PBEsol ΔSCF on r²SCAN+rVV10 geometries gives a surface Pt atom (bonded to 9 Pt, and to C and Co of the adsorbate; 0.2 Å above the adsorbate-free surface's top heavy atom) beside the adsorbed product of the step Co(C5H5)(CO)* → Co(C5H5)* + CO* (earlier: CoCp(CO)2 dissociates at its bond to CO) on bare Pt(111) (coverage 0.94 per nm²) (remark: its lab check passed, but had no case like this; the program warned about the relaxation's electronic state; the product may have lower forms) a Pt 4f7/2 core-level binding energy (CLBE, Fermi-level reference, aligned to one measured peak) of 71.34 eV and a ΔBE(Pt 4f7/2) vs. the substrate peak of 0.28 eV.